Sb in place of one Ni atom 0.1 Å below the Ni/Si-terminated NiSi(010) surface, axes b < a < c, Sb relaxes off the site by rev-vdW-DF2 => vertical position of Sb above the clean surface's outermost atoms 1.06 Å, deviation of the antimony atom from the regular lattice position 1.41 Å, Sb–Ni nearest-neighbour distance 2.60 Å, Sb–Si nearest-neighbour distance 2.67 Å, Sb Bader charge 0.11 e, maximum host-atom displacement 1.05 Å
substitutional Sb on the Ti site 4.2 Å below the Si-terminated C49-TiSi2(021) surface, axes a < c < b by rev-vdW-DF2 (remark: the real surface would probably be partly covered by its own adatoms) => vertical position of Sb above the clean surface's outermost atoms -3.83 Å, deviation of the antimony atom from the regular lattice position 0.43 Å, Sb–Si nearest-neighbour distance 2.61 Å, Sb–Ti nearest-neighbour distance 3.08 Å, Sb Bader charge 0.20 e, maximum host-atom displacement 0.32 Å
Sb in place of one Sc atom 4.8 Å below the Sc-terminated ScSi(010) surface, axes c < a < b by rev-vdW-DF2 => vertical position of Sb above the clean surface's outermost atoms -4.43 Å, deviation of the antimony atom from the regular lattice position 0.39 Å, Sb–Si nearest-neighbour distance 2.66 Å, Sb–Sc nearest-neighbour distance 3.23 Å, Sb Bader charge -0.20 e, maximum host-atom displacement 0.31 Å